r2SCAN gives a Zn atom (with a share of the trapped electrons; neighbours O at 1.92, 1.96 and 2.33 Å; nearest metal In at 2.61 Å; 2.41 Å from the defect) at interstitial H (charge -1; as a hydroxyl; nearest metals Zn at 2.4 Å, In at 2.7 Å, In at 2.8 Å, Ga at 2.9 Å and In at 3.1 Å) in a-In–Ga–Zn–O with cation ratio In:Ga:Zn = 2:2:1 (remark: not checked against measurements; a learned potential made the glass; metals trap two of the electrons, and in HSE06 such forms are almost never as stable as charge +1; without the cell's charged background, about 0.2 eV higher per unit of positive charge; with the core hole its sign may differ) an initial-state Zn 1s binding-energy shift (relative to its element's mean in the defect-free film) of 0.42 eV and an initial-state Zn 1s binding-energy shift (relative to the same atom without the defect) of 0.67 eV.
RPBE + dilute-defect thermodynamics with r2SCAN vibrations gives Cu vacancy in CuAl in C2/m (site of multiplicity 2 and symmetry 2/m, cell with β = 125°) (remark: the same calculation in r2SCAN missed its lab check on diffusion in compounds) a log10 of the equilibrium concentration per lattice site at 400 °C (stoichiometric crystal) of -5.3, a log10 of the equilibrium concentration per lattice site at 400 °C (0.2 at.% excess Al) of -5.0 and a log10 of the equilibrium concentration per lattice site at 400 °C (0.2 at.% excess Cu) of -5.6.
a collision-limit estimate on CCSD(T)//PBE0-D3(BJ) gives the gas-phase reaction RuO → Ru + O (remark: not checked against measurements; spin-orbit coupling is treated only roughly; a large T1 diagnostic) a log10 of an upper bound on the high-pressure rate constant in s⁻¹ (200 °C) of -35.2, a log10 of an upper bound on the high-pressure rate constant in s⁻¹ (300 °C) of -26.3 and a log10 of an upper bound on the high-pressure rate constant in s⁻¹ (400 °C) of -20.0.
RPBE on rescaled r2SCAN geometries gives a freestanding nanowire (growth direction [111], diameter 1.73 nm) of Ta in No. 229 (37 atoms per period) (remark: functionals differ widely on its moments; its moments gain little, and may vanish with more k-points) a density of states at the Fermi level of 0.988 states/(eV atom).